DFT results

| formula | space group | system | method | EA [eV] |
|---|---|---|---|---|
| AuSb<sub>2</sub>F<sub>12</sub> | P-1 | (100) surface, F-terminated, with 2 F beneath, from the bulk band edges | r2SCAN+rVV10 | 7.82 |
| Cs6K3AlSb4 | P63/mmc | (10-12) surface, ending in half a plane of Cs over Sb, 2 K, Cs, 2 Cs, K, Al, 2 Cs, 2 Sb and 2 Sb, from the bulk band edges | HSE06 hybrid DFT | 0.98 |
| Sr<sub>5</sub>TeSe<sub>4</sub> | I4/m | (110) surface, terminated by half a layer of SrTe, with SrSe beneath, from the bulk band edges | HSE06 hybrid DFT | 2.40 |
| WMo<sub>3</sub>S<sub>8</sub> | P-6m2 | (0001) surface, S-terminated, with W beneath, from the bulk band edges | r2SCAN+rVV10 | 4.39 |
| CuTe<sub>2</sub>I | P2<sub>1</sub>/c | (10-2) surface, CuI-terminated, with Te beneath, from the bulk band edges | r2SCAN+rVV10 | 4.72 |
| CaSnO2S | P4mm | (100) surface, ending in SnOS over CaO, from the bulk band edges | r2SCAN meta-GGA | 5.68 |
| AgPF<sub>6</sub> | Fm-3m | (110) surface, terminated by 2 F, with AgPF<sub>2</sub> beneath, from the bulk band edges | r2SCAN meta-GGA | 3.83 |
| chalcopyrite ZnSiP<sub>2</sub> | I-42d | (101) surface, terminated by half a layer of P, with Zn beneath, from the bulk band edges | r2SCAN meta-GGA | 3.64 |
| BaGe<sub>7</sub>P<sub>12</sub> | R-3 | (10-11) surface, Ba-terminated, with Ge beneath, from the bulk band edges | r2SCAN meta-GGA | 2.24 |
| K<sub>2</sub>NaAlP<sub>2</sub> | Ibam | (101) surface, P-terminated, with K<sub>2</sub>NaAl beneath, from the bulk band edges | HSE06 hybrid DFT | 1.25 |
| Sr<sub>4</sub>Zn<sub>3</sub>F<sub>14</sub> | P-62m | (10-10) surface, F-terminated, with SrF beneath, from the bulk band edges | HSE06 hybrid DFT | 2.04 |
| Cu<sub>2</sub>(PO<sub>4</sub>)F | C2/c | (20-1) surface, O-terminated, with F beneath, from the bulk band edges | r2SCAN meta-GGA | 6.92 |